DFT results

wurtzite GaN (space group P63mc), Fe on Ga's site next to O on N's site, charge +1, spin 5/2, about Cs symmetry, nucleus: Ga with 4 N at 1.94 to 1.95 Å, 3.2 Å from the atom with the most spin, mean of 2 alike | r2SCAN on HSE06 geometries (remark: the isotropic part lacks core polarization; in a test radical the isotropic part was over 25% off the all-electron value) | isotropic hf interaction constant a of ⁶⁹Ga: 7.47 MHz | Ga-69 dipolar hyperfine constant A<sub>dip</sub> (A∥ = A<sub>iso</sub> + 2A_dip): 1.25 MHz